First-principles data

a-In–Ga–Zn–O with cation ratio In:Ga:Zn = 1:3:2, Ga atom (with a share of the trapped electrons; neighbours O at 1.83, 1.97 and 2.02 Å; nearest metal In at 2.64 Å; 2.2 Å from the defect) at an O vacancy holding one H (charge -1; as H on metal; the missing O was bonded to 1 In and 3 Ga; nearest metals Ga at 1.8 Å, Ga at 2.2 Å, In at 2.2 Å, Ga at 2.4 Å and Ga at 3.0 Å); HSE06 ΔSCF on r2SCAN geometries (remark: not checked against measurements; a learned potential made the glass; metals trap two of the electrons, and in HSE06 such forms are almost never as stable as charge +1; includes a lasting rearrangement of the glass; without the cell's charged background, about 0.2 eV higher per unit of positive charge); E_B(Ga 2p) − ⟨E_B(Ga 2p, defect-free film)⟩ -0.43 eV